Simulation summary

Calculations on LaIrGe [P213] with LDA (remark: doubtful: it includes the strain energy of another functional's geometry) yield a formation energy per atom of -0.80 eV atom⁻¹.
With r2SCAN, we obtain for Al<sub>2</sub>Si<sub>2</sub>S<sub>5</sub>O [Cm] a formation energy per atom of -1.18 eV atom⁻¹.
Calculations on Cr1 In2 O8 Te1 [Cmmm, no. 65] with PBEsol yield a formation energy per atom of -1.47 eV atom⁻¹.
Calculations on a nanosheet of In<sub>7</sub>GaSe<sub>8</sub> [R3m] (1 monolayer) with rVV10 yield a formation energy per atom of -0.41 eV atom⁻¹.
With HSE06, we obtain for Co<sub>4</sub>Pd<sub>3</sub>Ni<sub>3</sub> [P3m1] a formation energy per atom of -0.13 eV atom⁻¹.
Calculations on Ni<sub>7</sub>Ge<sub>2</sub>Si [I4/mmm] with PBEsol yield a formation energy per atom of -0.32 eV atom⁻¹.
Calculations on LaC8 [P6/mmm] with LDA (remark: doubtful: it includes the strain energy of another functional's geometry) yield a formation energy per atom of -0.09 eV atom⁻¹.
With SevenNet-l3i5 (machine-learned potential), we obtain for hexagonal digallium trisulfide [P6<sub>1</sub>] a formation energy per atom of -0.67 eV atom⁻¹. In the lab, Ga2S3 (Cc) shows a formation enthalpy of -122.8 kcal/mol (298 K).
Calculations on MnNi<sub>3</sub>Te<sub>2</sub>Se<sub>2</sub> [Cmm2] with MS1 (remark: doubtful: it includes the strain energy of another functional's geometry) yield a formation energy per atom of -0.18 eV atom⁻¹.
With r²SCAN+D3(BJ)-ATM, we obtain for ZrTa<sub>2</sub>WC<sub>4</sub> [R3m] a formation energy per atom of -0.63 eV atom⁻¹.
With HSE06, we obtain for Y3AuZn2 [P-3m1] (remark: doubtful: it includes the strain energy of another functional's geometry) a formation energy per atom of -0.57 eV atom⁻¹.
With HSE06, we obtain for Ag<sub>7</sub>Al [I4/mmm] (remark: doubtful: it includes the strain energy of another functional's geometry) a formation energy per atom of -0.02 eV atom⁻¹.
With r²SCAN+rVV10, we obtain for W<sub>4</sub>Sn<sub>2</sub>Te<sub>7</sub>SSe<sub>4</sub> [P1] (remark: doubtful: it includes the strain energy of another functional's geometry) a formation energy per atom of -0.13 eV atom⁻¹.
With WC, we obtain for CaLaPd<sub>4</sub>Ga<sub>2</sub> [P-6m2] (remark: doubtful: it includes the strain energy of another functional's geometry) a formation energy per atom of -0.78 eV atom⁻¹.
Calculations on Mn<sub>4</sub>FeNi<sub>15</sub> [P4/mmm] with optB86b-vdW (remark: doubtful: it includes the strain energy of another functional's geometry) yield a formation energy per atom of -0.09 eV atom⁻¹.
With HSE06, we obtain for Co3Ni8 [C2/m] (remark: doubtful: it includes the strain energy of another functional's geometry) a formation energy per atom of -0.07 eV atom⁻¹.